DFT results

We ran RPBE//rev-vdW-DF2 on the reaction of adsorbed Mo(CH<sub>2</sub>CHCH<sub>2</sub>) with adsorbed H to give adsorbed Mo and adsorbed CH<sub>3</sub>CHCH<sub>2</sub> on the (111) surface of molybdenum (remark: the saddle is only one stage's, and another may be higher; DFT didn't follow the whole path; the saddle is mainly another motion than the bond's breaking) and found that its activation barrier from the separately adsorbed reactants is 1.17 eV.

We ran detailed balance with unit sticking on r2SCAN+rVV10//rev-vdW-DF2 on MoI<sub>3</sub> on Si-terminated tetragonal MoSi<sub>2</sub>(112) (remark: the same calculation in rev-vdW-DF2 missed its lab check on binding energies) and found that its log10 of the desorption rate constant in s⁻¹ (200 °C) is -39.0, its log10 of the desorption rate constant in s⁻¹ (300 °C) is -29.0 and its log10 of the desorption rate constant in s⁻¹ (400 °C) is -22.0.

When the cyclo-C(CH<sub>2</sub>)CHCHCHCH adsorption structure on Rh(211) is calculated with optB88-vdW//rev-vdW-DF2 (remark: the same calculation in rev-vdW-DF2 missed its lab check on binding energies), the harmonic free energy of adsorption at 10 Pa (200 °C) is -2.19 eV, the harmonic free energy of adsorption at 10 Pa (300 °C) is -1.91 eV and the harmonic free energy of adsorption at 10 Pa (400 °C) is -1.62 eV.

When a single Mn atom adsorbed on clean GaN(10-10) (without surface reaction) is calculated with PBEsol (remark: the same calculation in r2SCAN+rVV10 missed its lab check), the binding energy against the free atom (positive if bound) is 2.52 eV.

When an O atom (bonded to 1 In and 2 Zn; to 1 In, 2 Ga and 1 Zn without the defect; 2.66 Å from the defect) at an O vacancy (charge +2; the missing O was bonded to 2 In and 2 Zn; nearest metals Zn at 2.3 Å, Zn at 3.1 Å, In at 3.1 Å and In at 3.2 Å) in amorphous InGaZnO4 of low density (5.24 g/cm³) is calculated with HSE06 on r2SCAN geometries (remark: such values missed their lab check; a learned potential made the glass), the quadrupole coupling C_Q of ¹⁷O is 5.21 MHz.

When randomly distributed Ir_Al substitutional defects in Al<sub>3</sub>Ir (space group P6<sub>3</sub>/mmc) (concentration 8% on the aluminum sublattice, 6.2 per 100 sites overall) is calculated with PBEsol (remark: the perfect host distorts too; many defects may have changed form on relaxing), the typical distance from Ir to the nearest Ir is 2.90 Å, the typical distance from Ir to the nearest Al is 2.44 Å and the typical distance from Al to the nearest Al is 2.70 Å.

When Mg incorporated on the Zn sublattice neighboring a Li interstitial defect in zincite (ZnO) (charge +1, atom: O with 1 Li at 1.93 Å, 1 Mg at 2.00 Å and 3 Zn at 2.03 to 2.06 Å, 1.9 Å from the defect) is calculated with PBEsol ΔSCF on r2SCAN geometries (remark: such values missed their lab check), the core-level O 1s binding-energy shift (relative to the perfect crystal) is 0.48 eV.

When the aqueous reaction HF + SiH(OSiH3)3 → SiF(OSiH3)3 + H2 (undissociated molecules at 1 mol/L in pure water, no explicit solvent) is calculated with LC-ωPBE-D3(BJ)/SMD//B3LYP-D4 (remark: checked against only a few measurements; the continuum hydrates HF too weakly), the Gibbs energy of reaction at 25 °C is -111.9 kJ/mol.

We ran transition-state theory on ωB97M-V//PBE0-D3(BJ) on the gas-phase reaction SiH2Cl2 + NH3 → SiH2Cl(NH2) + HCl (remark: not checked against measurements; the barrier from the reactants' complex may be much higher) and found that its log10 of the rate per molecule in s⁻¹ under 100 Pa of the co-reactant (200 °C) is -2.2, its log10 of the rate per molecule in s⁻¹ under 100 Pa of the co-reactant (300 °C) is -1.4 and its log10 of the rate per molecule in s⁻¹ under 100 Pa of the co-reactant (400 °C) is -0.8.

We ran r2SCAN on a near-interface N dangling bond back-bonded to three Ga for Si<sub>3</sub>N<sub>4</sub> on polar GaN faces (0.8 Å into the GaN from interface 2, the N face, (000-1), of GaN against Si3N4, total charge 0, reaction: N-H + H′2 → N-H′ + HH′) (remark: one path at one site in one model; not checked against measurements) and found that its energy of the initial state relative to the neutral passivated site alone and H2 in the gas is 0.13 eV and its energy of the final state relative to the neutral passivated site alone and H2 in the gas is 0.13 eV.

When Re incorporated on the Sc sublattice in ScAl<sub>7</sub>N<sub>8</sub> (space group Cm) (ordered alloy) is calculated with DD-RSH-CAM (remark: spin-orbit coupling matters here, and is left out; less sure for a partly filled d or f shell), the transition level above valence band (+3/+2) is 1.23 eV, the transition level below conduction band (+3/+2) is 4.79 eV, the transition level above valence band (+2/+1) is 3.13 eV, the transition level below conduction band (+2/+1) is 2.88 eV, the transition level above valence band (+1/0) is 3.99 eV and the transition level below conduction band (+1/0) is 2.02 eV.

When interstitial Ru in diamond-cubic Ge (space group Fd-3m) (in the growth that favours it most, with chemical potentials relative to the elements of -0.82 eV for Ru) is calculated with r2SCAN with HSE06 band edges (remark: an unsure finite-size correction; a lower state may be missing; not checked against measurements), the formation energy with Fermi level at valence band top (charge 0) is 4.12 eV, the formation energy with Fermi level at valence band top (charge -1) is 4.50 eV, the formation energy with Fermi level at valence band top (charge -2) is 5.36 eV and the formation energy with Fermi level in mid gap is 4.12 eV.